DFT results

DFT-r2SCAN gives Mg8AgIn2 in P4/mmm an imaginary part of the interband dielectric function at 3 eV of 5.0 and an imaginary part of the interband dielectric function at 5 eV of 0.93.